BiMo2S2 [P21/m] by r2SCAN meta-GGA → average volume per atom 20.2 Å3/atom
KY2OsO6 [P21/c] by r2SCAN meta-GGA → average volume per atom 13.9 Å3/atom
Ag5As [Cm] by r2SCAN meta-GGA → average volume per atom 17.6 Å3/atom
Ba2Pt6GaGe [R-3m] by r2SCAN meta-GGA → average volume per atom 21.9 Å3/atom
Lu2Co3Ga9 [Cmcm] by r2SCAN meta-GGA → average volume per atom 15.0 Å3/atom
Tl3OsF8 [P6_3mc] by r2SCAN meta-GGA → average volume per atom 17.9 Å3/atom
Sc3BiSb2 [C2/c] by r2SCAN+rVV10 → average volume per atom 25.7 Å3/atom
Na2UPuN4 [P2/m] by r2SCAN meta-GGA → average volume per atom 14.9 Å3/atom
Hf2Zr6Co3Au [C222] by r2SCAN meta-GGA → average volume per atom 19.1 Å3/atom
Sc4TiAl3 [P4/mmm] by r2SCAN meta-GGA → average volume per atom 19.8 Å3/atom
Ag4ZnCl6 [Cc] by r2SCAN+rVV10 → average volume per atom 23.4 Å3/atom
Na2Cu2UTe4 [C2/m] by r2SCAN+rVV10 → average volume per atom 26.9 Å3/atom
TlCmTe2 [R-3m] by r2SCAN+rVV10 → average volume per atom 35.2 Å3/atom
RbBiZn2Br8 [R-3] by r2SCAN+rVV10 → average volume per atom 31.6 Å3/atom
Na2HgSnSe4 [I-4] by r2SCAN+rVV10 → average volume per atom 29.8 Å3/atom
C10H10FN2O2V [C2/c] by r2SCAN+rVV10 → average volume per atom 9.6 Å3/atom
LuAsSe [Pnma] by r2SCAN meta-GGA → average volume per atom 21.2 Å3/atom
LaCu5Ga7 [Imm2] by r2SCAN meta-GGA → average volume per atom 15.3 Å3/atom
LaHfB4 [P6/mmm] by r2SCAN meta-GGA → average volume per atom 11.7 Å3/atom
Li2BeSiSe4 [I-4] by r2SCAN meta-GGA → average volume per atom 21.1 Å3/atom
ordered Ba0.375Sr0.5Ca0.125 [Immm] by r2SCAN meta-GGA → average volume per atom 58.6 Å3/atom
KYMgTe3 [Cmcm] by r2SCAN+rVV10 → average volume per atom 33.9 Å3/atom
Na2NpPuN4 [P2/m] by r2SCAN meta-GGA → average volume per atom 14.7 Å3/atom
KSr2NpBr8 [P2/m] by r2SCAN+U → average volume per atom 38.6 Å3/atom
Y2TiAl3 [R-3m] by r2SCAN meta-GGA → average volume per atom 21.0 Å3/atom
ScMgIr2 [P4/mmm] by r2SCAN meta-GGA → average volume per atom 15.6 Å3/atom
ZnIn5 [Cmmm] by r2SCAN meta-GGA → average volume per atom 24.6 Å3/atom
TlBiCdSe3 [P21/m] by r2SCAN+rVV10 → average volume per atom 29.7 Å3/atom
C12H11N5O [P2_1] by r2SCAN+rVV10 → average volume per atom 9.5 Å3/atom
Ba2AgGe2Si [Fmmm] by r2SCAN meta-GGA → average volume per atom 27.6 Å3/atom
La8Pd5Pt [I-4] by r2SCAN meta-GGA → average volume per atom 27.7 Å3/atom
Zr3Ti2Co3 [Cmcm] by r2SCAN meta-GGA → average volume per atom 16.6 Å3/atom